According to r²SCAN+rVV10, Ba6RhAu [C2/m, #12] has a daylight through a 10 nm film of 45 %, a width of hyperbolic range of 0.00 eV and a mean interband ε2 from 800 to 2500 nm of 23.